DFT results

[r2SCAN] N_O in amorphous Ga-Zn oxide (Ga:Zn = 1:1) (remark: a learned potential made the glass; not checked against measurements, and a related check on crystals missed): site-to-site spread (1σ) in the reaction energy of filling V_O from ½N2 (empty q = 0, filled q = -1, EF at the CBM) = 0.56 eV, site-to-site spread (1σ) in the reaction energy of filling V_O from ½N2 (empty q = +2, filled q = -1, EF at the CBM) = 0.76 eV
[HSE06 (relaxed in HSE06)] Cl on O's site in amorphous In-Zn oxide (In:Zn = 2:1) (remark: a learned potential made the glass; not checked against measurements; the sites that gave a value needn't be typical): site-to-site spread (1σ) in the reaction energy of filling V_O from ½Cl2 (empty q = 0, filled q = +1, EF at the CBM) = 0.26 eV
[DD-PBE0] F on O's site in amorphous In-Zn oxide (In:Zn = 1:1) (remark: a learned potential made the glass; not checked against measurements): site-to-site spread (1σ) in the reaction energy of filling V_O from ½F2 (empty q = +2, filled q = +1, EF at the CBM) = 0.38 eV
[HSE06 (relaxed in HSE06)] one Cl atom replacing one O atom in amorphous In-Ga-Zn oxide (In:Ga:Zn atomic ratio 3:2:1) (remark: a learned potential made the glass; not checked against measurements): site-to-site spread (1σ) in the reaction energy of filling V_O from ½Cl2 (empty q = +2, filled q = +1, EF at the CBM) = 0.53 eV
[r2SCAN] Cl on O's site in amorphous In-Ga-Zn oxide (In:Ga:Zn = 4:2:3) (remark: a learned potential made the glass; not checked against measurements): site-to-site spread (1σ) in the reaction energy of filling V_O from ½Cl2 (empty q = 0, filled q = +1, EF at the CBM) = 0.23 eV, site-to-site spread (1σ) in the reaction energy of filling V_O from ½Cl2 (empty q = +2, filled q = +1, EF at the CBM) = 0.49 eV